Calculated properties

Al2Sc6O (space group Fm-3m, No. 225), substitutional S impurity at the O site, 1 in 4
functional: PBEsol
N(E) within ~0.4 eV of EF: 0.948 states/eV per atom

In2Ti6N (10-10) surface (space group P-3m1, No. 164), 20.4 Å film
functional: PBEsol
N(E) within ~0.2 eV of EF: 1.325 states/eV per atom

AlIn2N2As (space group Imm2, No. 44), substitutional Hg impurity at the In site, 1 in 10
functional: PBEsol
substitutional energy: 1.62 eV

ordered Zr0.25Ti0.75Au (space group P4mm, No. 99), neutral Ti-site vacancy (next to 6 Au, 6 Ti and 2 Zr), 32-atom cell
functional: PBEsol
N(E) within ~0.4 eV of EF: 0.718 states/eV per atom

Al4Sc5La (space group P4/mmm, No. 123)
functional: r²SCAN
N(E) within ~0.2 eV of EF: 0.530 states/eV per atom

Ru2Cr (space group Pnma, No. 62)
functional: HSE06
theoretical bandgap energy: 0.00 eV

Ga3Co4Fe (space group R-3m, No. 166), neutral Fe-site vacancy, 32-atom cell, from the pure elements
functional: r²SCAN
remark: doubtful
formation energy: 2.42 eV

ordered HfTaTe0.5Se0.5 (space group Imma, No. 74)
functional: LDA
remark: doubtful: it includes the strain energy of another functional's geometry
enthalpy of formation: -0.61 eV per atom

ordered InP0.4Sb0.6 (010) surface (space group Immm, No. 71), 5.8 Å film
functional: BEEF-vdW
work function: 4.91 eV

ordered LaGa0.5Al3.5 (space group P-4m2, No. 115)
functional: PBEsol
bulk modulus B: 74 GPa

ordered Ta0.875Nb0.125 (100) surface (space group I4/mmm, No. 139), 4.6 Å film
functional: PBEsol
N(E) within ~0.2 eV of EF: 1.402 states/eV per atom

CoTa8 (space group I4/mmm, No. 139)
functional: HSE06
remark: doubtful: it includes the strain energy of another functional's geometry
enthalpy of formation: 0.04 eV per atom